Simulation summary

Crystal  Symmetry  Theory  Atomic volume [Å3/atom]
Ta4CuIrAl4  Amm2  PET-OMat-S (machine-learned potential)  15.9